DFT results

When the band of the symmetric Si-C stretch of CH3 bonded to Si (one mode per cell) at the reacting site after the step O-H* + SiMe3(NMe2) → O-SiMe3* + HNMe2 on alpha-cristobalite SiO2(101) with mixed OSiMe3/OH termination (2.4 and 2.4 groups/nm², respectively) (cell area 1.6 nm²) is calculated with DFT-PBEsol (remark: not checked against measurements; one of several forms of this termination; the product may have lower forms; less sure, as it couples to atoms that were held), the IR intensity per cell from the dynamic dipole normal to the surface is 4.7 km/mol.